Calculations on bis(ethylcyclopentadienyl)ruthenium adsorbed on a full inhibitor layer of acetylacetone (enol) (bound by Hacac + NH2* → C5H7O2* + NH3; 3.4 per nm²), less one molecule per cell, on amorphous Si$_3$N$_4$ film surface with NH$_2$ and NH site densities of 4.3 and 4.3 nm⁻², respectively (1.16 nm² cell, gas at 10 Pa) with transition-state theory on rev-vdW-DF2//r2SCAN+rVV10 (remark: not checked against measurements; one patch of a glass that a learned potential made; the slab has a lower form; with estimated vibrations) yield a base-10 logarithm of the equilibrium fractional coverage of the intact adsorbate at 250 °C, without reactions of -7.9.
With transition-state theory on optB88-vdW//r2SCAN+rVV10, we obtain for tricarbonyl(trimethylenemethane)ruthenium adsorbed on a full inhibitor layer of butylphosphonic acid (bound by BuPO3H2 + OH* → PC4H10O3* + H2O; 4.5 per nm²) on hydroxylated monoclinic ZrO$_2$($\bar{1}$11) facet bearing 4.5 bridging OH groups per square nanometer (1.33 nm² cell, gas at 10 Pa) (remark: not checked against measurements; the reference layer relaxed to a lower form; with estimated vibrations) a base-10 logarithm of the equilibrium fractional coverage of the intact adsorbate at 250 °C, without reactions of -6.8.
With transition-state theory on r2SCAN+rVV10, we obtain for HfCl4 adsorbed on a full inhibitor layer of butanoic acid (bound by nPrCOOH → C4H7O* + O* + ½ H2; 4.0 per nm²), less one molecule per cell, on clean W(110) (1.48 nm² cell, gas at 10 Pa) (remark: not checked against measurements; with estimated vibrations) a base-10 logarithm of the equilibrium fractional coverage of the intact adsorbate at 250 °C, without reactions of 0.0.
Calculations on MoO2Cl2 adsorbed on a full inhibitor layer of aniline (bound by aniline + OH* → C6H6N* + H2O; 4.3 per nm²) on a-InGaZnO$_4$ with a surface OH coverage of 6.9 per nm² (1.16 nm² cell, gas at 10 Pa) with transition-state theory on HSE06-D3(BJ)//r2SCAN+rVV10 (remark: not checked against measurements; one patch of a glass that a learned potential made; the slab has a lower form; with estimated vibrations) yield a base-10 logarithm of the equilibrium fractional coverage of the intact adsorbate at 400 °C, without reactions of -7.9.
With transition-state theory on ωB97M-V//r2SCAN+rVV10, we obtain for tricarbonyl(2,3-dimethylbutadiene)ruthenium adsorbed on a full inhibitor layer of trimethoxy(propyl)silane (bound by Si(nPr)(OMe)3 + H* → SiC5H13O2* + CH4O; 2.8 per nm²), less one molecule per cell, on a-SiO$_2$ with a surface OH coverage of 4.1 per nm² (1.45 nm² cell, gas at 10 Pa) (remark: not checked against measurements; one patch of a glass that a learned potential made; the slab has a lower form; with estimated vibrations) a base-10 logarithm of the equilibrium fractional coverage of the intact adsorbate at 250 °C, without reactions of -6.5.
Calculations on tetrakis(tert-butoxo)hafnium adsorbed on a full inhibitor layer of butylphosphonic acid (bound by BuPO3H2 + OH* → PC4H10O3* + H2O; 3.3 per nm²) on a-HfO$_2$ with a surface OH coverage of 6.7 per nm² (1.19 nm² cell, gas at 10 Pa) with transition-state theory on ωB97M-V//r2SCAN+rVV10 (remark: not checked against measurements; crowded by its periodic images; one patch of a glass that a learned potential made; with estimated vibrations) yield a base-10 logarithm of the equilibrium fractional coverage of the intact adsorbate at 250 °C, without reactions of -6.8.
Calculations on tetrakis(tert-butoxo)hafnium adsorbed on a full inhibitor layer of 3-hexyne (bound by hexyne → C6H9* + ½ H2; 2.7 per nm²), less one molecule per cell, on bare Cu(111) (1.48 nm² cell, gas at 10 Pa) with transition-state theory on optB88-vdW//r2SCAN+rVV10 (remark: not checked against measurements; with estimated vibrations) yield a base-10 logarithm of the equilibrium fractional coverage of the intact adsorbate at 250 °C, without reactions of -4.7.
With transition-state theory on r2SCAN+rVV10, we obtain for H2 adsorbed on a full inhibitor layer of acetylacetone (enol) (bound by Hacac + OH* → C5H7O2* + H2O; 3.1 per nm²) on a-Ta$_2$O$_5$ with a surface OH coverage of 4.7 per nm² (1.27 nm² cell, gas at 10 Pa) (remark: this method missed its lab check on layers' densities and losses; one patch of a glass that a learned potential made; the slab has a lower form) a base-10 logarithm of the equilibrium fractional coverage of the intact adsorbate at 250 °C, without reactions of -7.3.
Calculations on bis(2,4-dimethylpentadienyl)ruthenium adsorbed on a full inhibitor layer of bis(dimethylamino)dimethylsilane (bound by SiMe2(NMe2)2 → SiC6H17N2* + ½ H2; 1.9 per nm²), less one molecule per cell, on bare Ru(0001) (1.57 nm² cell, gas at 10 Pa) with transition-state theory on r2SCAN+rVV10 (remark: not checked against measurements; with estimated vibrations) yield a base-10 logarithm of the equilibrium fractional coverage of the intact adsorbate at 250 °C, without reactions of -4.9.
With transition-state theory on optB88-vdW//r2SCAN+rVV10, we obtain for HfCl4 adsorbed on a full inhibitor layer of (dimethylamino)trimethylsilane (bound by SiMe3(NMe2) + H* → SiC3H9* + C2H7N; 2.5 per nm²) on amorphous Si2N2O with 1.7 NH2, 3.4 OH and 3.4 NH per nm² (1.18 nm² cell, gas at 10 Pa) (remark: not checked against measurements; one patch of a glass that a learned potential made; the slab has a lower form; with estimated vibrations) a base-10 logarithm of the equilibrium fractional coverage of the intact adsorbate at 250 °C, without reactions of -9.4.
With transition-state theory on r2SCAN+rVV10, we obtain for MoCl5 adsorbed on a full inhibitor layer of CF3COOH (bound by CF3COOH → C2OF3* + O* + ½ H2; 3.9 per nm²), less one molecule per cell, on clean Mo(110) (1.54 nm² cell, gas at 10 Pa) (remark: not checked against measurements; the inhibitors move aside, over an unknown barrier; with estimated vibrations) a base-10 logarithm of the equilibrium fractional coverage of the intact adsorbate at 400 °C, without reactions of 0.0.
Calculations on MoCl5 adsorbed on bare amorphous Al2O3 (1.11 nm² cell, gas at 10 Pa) with transition-state theory on HSE06-D3(BJ)//r2SCAN+rVV10 (remark: not checked against measurements; one patch of a glass that a learned potential made; the adsorbed molecule has a nearly broken bond) yield a base-10 logarithm of the equilibrium fractional coverage of the intact adsorbate at 250 °C, without reactions of 0.0.
Calculations on MoCl5 adsorbed on a full inhibitor layer of trimethoxy(propyl)silane (bound by Si(nPr)(OMe)3 → SiC6H15O3* + ½ H2; 1.8 per nm²), less one molecule per cell, on clean Pt(111) (1.67 nm² cell, gas at 10 Pa) with transition-state theory on rev-vdW-DF2//r2SCAN+rVV10 (remark: not checked against measurements; its electronic state is in doubt; with estimated vibrations) yield a base-10 logarithm of the equilibrium fractional coverage of the intact adsorbate at 400 °C, without reactions of 0.0.
Calculations on tetrakis(tert-butoxo)hafnium adsorbed on amorphous WO$_3$ surface bearing 4.1 OH groups per square nanometer, a model of the native oxide on W metal (1.46 nm² cell, gas at 10 Pa) with transition-state theory on optB88-vdW//r2SCAN+rVV10 (remark: not checked against measurements; one patch of a glass that a learned potential made) yield a base-10 logarithm of the equilibrium fractional coverage of the intact adsorbate at 250 °C, without reactions of -0.8.
Calculations on tetrakis(dimethylamido)zirconium adsorbed on a full inhibitor layer of acetic acid (bound by AcOH → C2H3O2* + ½ H2; 5.6 per nm²) on bare TiN(100) (1.78 nm² cell, gas at 10 Pa) with transition-state theory on r2SCAN+rVV10 (remark: not checked against measurements; its electronic state is in doubt; with estimated vibrations) yield a base-10 logarithm of the equilibrium fractional coverage of the intact adsorbate at 250 °C, without reactions of -10.6.
Calculations on tetrakis(dimethylamido)hafnium adsorbed on (3 NH$_2$ + 1 NH$_3$) per 4 top Al atoms on AlN(0001) (1.00 nm² cell, gas at 10 Pa) with transition-state theory on HSE06-D3(BJ)//r2SCAN+rVV10 (remark: not checked against measurements; the polar slab has an unscreened field) yield a base-10 logarithm of the equilibrium fractional coverage of the intact adsorbate at 250 °C, without reactions of -9.1.